DFT results

| formula | symmetry | system | theory | result | measured |
|---|---|---|---|---|---|
| GaAlO3 | R3 | - | DFT (PBE) | mass density 5.101 g cm⁻³; average nearest-neighbor distance ⟨dNN⟩ 1.903 Å; a 4.937 Å; length of lattice vector c 26.78 Å | - |
| ordered W0.5Mo0.5O3 | P4/mmm | P4/mmm-ordered, unlike-pair fraction 67% | DFT (PBEsol) | mass density 5.696 g cm⁻³; average nearest-neighbor distance ⟨dNN⟩ 1.895 Å | - |
| ordered AlP0.5As0.5 | R3m | - | DFT (PBE) | mass density 2.987 g cm⁻³; average nearest-neighbor distance ⟨dNN⟩ 2.412 Å; a 3.975 Å; length of lattice vector c 19.48 Å; mean distance d_avg of the 4 nearest atoms from the As site 2.460 Å | - |
| BC8 Si | - | (001) plane strained biaxially by +1% | DFT (PBE) | mass density 2.490 g cm⁻³; average nearest-neighbor distance ⟨dNN⟩ 2.340 Å; shortest Si–X distance (X in the first shell) 2.340 Å; longest Si–X distance (X = first-shell neighbor) 2.415 Å; strain along the (001) plane normal -0.544 % | Si (Si-III (gamma), cubic, Ia-3): density 2.559 g/cm³ (metastable, after pressure release) |